Simulation summary

At the DFT (r2SCAN) level, F2 Fe2 O1 Pb2 S2 [I4/mmm, #139] (under biaxial strain of -1% in the (001) plane) (remark: doubtful: the run may have ended in a false, metastable or unconverged electronic or spin state; without LO-TO splitting) shows a highest-frequency Γ mode without LO–TO splitting of 561 1/cm.
According to DFT-PBEsol, Hg1 S3 Sn1 Te2 Zn3 [Cm, #8] (remark: doubtful) has a mean electronic dielectric constant ε∞ of 10.22 and a static refractive index n(0) averaged over directions of 3.197.
At the SevenNet-l3i5 (machine-learned potential) level, N3 O1 S2 Y6 [C2/m, #12] shows a bulk modulus B of 135 GPa.
At the BEEF-vdW level, Lu1 Ru1 Sn1 [P4/nmm, #129] shows an E_f of -0.5 eV/atom.